First-principles data

* HfO₂(1̄11) (monoclinic, clean surface), surface Hf atom (bonded to 6 O, and to N of the adsorbate; 0.9 Å below the adsorbate-free surface's top heavy atom; one of 3 alike) beside the adsorbed product of the step HfCp(NMe2)3 → Hf(C5H5)(NMe2)2* + NMe2*, adsorbed at an areal density of 0.76/nm²: r2SCAN ΔSCF on r2SCAN+rVV10 geometries (remark: its lab check passed, but had no case like this; its calibration, in a metal, may not carry over; the product may have lower forms; less sure for a transition metal in a compound) core-level Hf 4f7/2 binding energy (from the vacuum level of the adsorbate-free surface, calibrated to one measured line) 21.47 eV